Task: estimate the r2SCAN on HSE06 geometries result for Sn substituting for Si in disilicon dinitride oxide (Si2N2O) (Cmc2_1, #36) (charge -1, spin 1/2, about C1 symmetry, nucleus: N with 2 Si at 1.66 Å and 1 Sn at 2.07 Å, 2.07 Å from the atom with the most spin) (remark: this charge is never the stable one).
Answer: C_Q(¹⁴N) -1.70 MHz and Voronoi atomic spin population ρ 0.159 electrons

Q: What does harmonic transition-state theory on rev-vdW-DF2 give for the dissociation of adsorbed RuH(PF3)4 into adsorbed RuH(PF3)3 and adsorbed PF3 on the Ru/Si-terminated (110) surface of CsCl-type RuSi (remark: this method missed its lab check on barriers; no saddle was found on the path)?
A: The log10 k_f(200 °C) in s⁻¹ is 11.5, the log10 k_f(300 °C) in s⁻¹ is 11.9, the log10 k_f(400 °C) in s⁻¹ is 12.2 and the log10 of the reverse rate constant in s⁻¹ at 300 °C, per site at unit coverages is -8.9.

Task: estimate the HISS result for Sn_Ga+F near the a-SiO2/a-InGaZnO4 interface (model 2) (distance from interface 1 into the amorphous InGaZnO4: 2.5 Å) (remark: one site in one model; includes a wider rearrangement of the stack; not checked against measurements).
Answer: energy required to remove the F atom to a free neutral atom at fixed defect charge +1 -0.99 eV, binding energy of F relative to a free F atom (positive if bound), Fermi level at midgap of amorphous InGaZnO4 2.39 eV and binding energy of F relative to a free F atom (positive if bound), Fermi level at the CBM of amorphous InGaZnO4 4.16 eV

Q: What does optB86b-vdW on r2SCAN geometries give for Mo diffusion by exchange with a vacancy in tungsten silicide (WSi2) (I4/mmm, #139) (occupying the W lattice site, associated with a missing W atom) (remark: not checked against measurements; a structure wasn't relaxed in its final electronic state; an upper bound; activation energies built on it missed their lab check)?
A: The in-plane migration barrier, (001) plane is 6.66 eV, the E_m (3D), upper bound is 9.40 eV and the highest saddle-point energy for solute jumps, relative to the most stable solute–vacancy pair is 6.57 eV.

Task: estimate the transition-state theory on rev-vdW-DF2//r2SCAN+rVV10 result for the reaction Ge-H* + BuSH → Ge-SBu* + H2 (BuSH = butanethiol) on Si0.5Ge0.5(100), with OH on each dimer's Si and H on its Ge, on alternate sides of the row (1.22 nm² cell, gas at 10 Pa) (remark: this method missed its lab check on sticking probabilities; one random arrangement of the alloy; with estimated vibrations).
Answer: log k (base 10, k in s⁻¹) for the surface reaction from the adsorbed state at 250 °C -1.7

Task: estimate the transition-state theory on RPBE//r2SCAN+rVV10 result for the etch step (*C)3SiF + HF(g) → (*C)2SiF2 + *CH (HF breaking the Si-C back bond) on H-terminated 4H-SiC(0001) (one H per surface Si atom) (in-plane cell area of 0.98 nm²) (remark: r2SCAN+rVV10 missed its lab check on barriers; on the hexagonally stacked one of this polytype's two terraces).
Answer: log10 of the reaction rate per free site in s⁻¹ from the gas phase at 1 Torr and 25 °C -44.7, log10 of the reaction rate per free site in s⁻¹ from the gas phase at 1 Torr and 250 °C -24.5 and log10 of the reaction rate per free site in s⁻¹ from the gas phase at 1 Torr and 600 °C -13.6

Task: estimate the ωB97M-V//ωB97X-D3(BJ) result for the gas-phase ion-pair formation e⁻ + CuCl(N2) → Cu(N2)⁺ + Cl⁻ + e⁻ (remark: not checked against measurements).
Answer: thermochemical onset at 0 K 7.85 eV

Task: estimate the ωB97M-V/SMD//B3LYP-D4 result for the fourth transition state in the aqueous cleavage of the Si-O bond of SiF3-OB(OH)3⁻ (a cluster model of borosilicate glass) by water (helped by H3PO4) (3 further explicit waters, etchant at 1 mol/L, associative path; at this point: Si-O forms).
Answer: Wiberg bond order (WBO) of the silicon–oxygen bond to the leaving group 0.47, IAO charge on the central Si atom 2.01 e, IAO partial charge of the leaving oxygen atom -0.74 e and Wiberg bond order of the Si–O bond being formed 0.06

Task: estimate the PBE0-D3(BJ)//ωB97X-D3(BJ) result for the gas-phase dissociative ionization e⁻ + WF5Cl → WF4Cl + F⁺ + 2 e⁻ (remark: not checked against measurements).
Answer: thermochemical onset at 0 K 22.02 eV

Task: estimate the r2SCAN with semicore states result for an O atom (bonded to 1 Ga and 3 Zn at 1.87 to 2.00 Å) in a-InGaZnO (In:Ga:Zn = 1:3:6) (no defects, quench #3) (remark: such values missed their lab check; a learned potential made the glass).
Answer: C_Q (e²qQ/h) of ¹⁷O 1.40 MHz

Task: estimate the ωB97X-D3(BJ) result for gaseous SiMeBr (name: bromo(methyl)silicon).
Answer: q_Hirshfeld(Si) 0.24 e, total Hirshfeld charge of the methyl group -0.10 e and q_Hirshfeld(Br) -0.14 e

Task: estimate the TASK on r2SCAN geometries result for bulk InP (F-43m) in which 3.7% of the indium sites are occupied by silicon (impurity density 7.3×10²⁰ cm⁻³) (without spin-orbit coupling, r2SCAN+rVV10 cell size and shape kept as before doping, periodically spaced neutral dopants) (remark: not checked against measurements).
Answer: Fermi level relative to the conduction band minimum in the rigid-band model of the undoped host with the same number of electrons 0.762 eV and DOS(E_F) of the pristine host under equivalent rigid-band electron doping 4.3e+21 per eV per cm³